Simulation summary

| formula | space group | theory | result |
|---|---|---|---|
| (NO)₂(B₂F₇)(BF₄) | #5 | the Bethe-Salpeter equation for an X-ray absorption spectrum (on r²SCAN's bands) | O K-edge XANES first-peak cross section (BSE) 9.65 Mb |
| Ba₃La₂Ge₂S₄ | #166 | r²SCAN+rVV10, from the optical spectrum | intraband plasma energy ħω_p 2.23 eV |
| AgPtRhO₄ | #74 | r2SCAN meta-GGA | volume per atom 12.5 Å³ per atom |
| TiW3O8 | P3m1 | r²SCAN+U | bulk modulus K 209 GPa |